Simulation summary

DFT-r2SCAN run on Al1 Mn3 Nb2 in P63/mmc, (0001)-oriented surface finished: work function φ = 4.17 eV
DFT-r2SCAN run on C11b Hf2Cu, (100)-oriented surface finished: work function φ = 3.59 eV
DFT-r2SCAN run on TaRu3 in P63/mmc, (10-10) surface finished: work function φ = 4.65 eV
DFT-r2SCAN run on Y3Si2 in P4/mbm, (110) surface finished: work function φ = 2.78 eV
r2SCAN+rVV10 run on Ca2In in Pnma, (101) surface finished: work function φ = 3.22 eV
DFT-r2SCAN run on beta-MoSi2, (11-21)-oriented surface finished: work function φ = 4.46 eV [expt.: MoSi2 (I4/mmm): work function 4.5 eV]
DFT-r2SCAN run on O1 Ti4 Zn2 in C2/m, (100)-oriented surface finished: work function φ = 4.19 eV
DFT-r2SCAN run on Au1 Nb6 Re1 in Pm-3, (312)-oriented surface finished: work function φ = 3.94 eV
DFT-r2SCAN run on N1 Ti1 V2 in P4/nmm, (110)-oriented surface finished: work function φ = 4.11 eV
DFT-r2SCAN run on Pd5Si2 in C2/c, (111) surface finished: work function φ = 4.48 eV
DFT-r2SCAN run on In3 S2 Se2 in C2/m, (201)-oriented surface finished: work function φ = 4.14 eV
r2SCAN+rVV10 run on Ge2 Ta1 Th1 in Pnma, (101)-oriented surface finished: work function φ = 3.52 eV
DFT-r2SCAN run on Nb1 Os1 Ti1 in Cmcm, (021)-oriented surface finished: work function φ = 3.47 eV
DFT-r2SCAN run on Ir7 Ni1 in Fm-3m, (110)-oriented surface finished: work function φ = 5.03 eV
DFT-r2SCAN run on Fe1 Ir1 O6 Sr2 in P-1, (121)-oriented surface finished: work function φ = 4.90 eV
DFT-PBEsol run on Ca1 Ge2 Ni1 in Cmcm, (131)-oriented surface, no spin finished: work function φ = 4.02 eV